Simulation summary

La2PdAgGe2 (P-6m2), (11-20) surface, 11.0 Å film / r²SCAN+D3(BJ)+SOC / workfunction 3.85 eV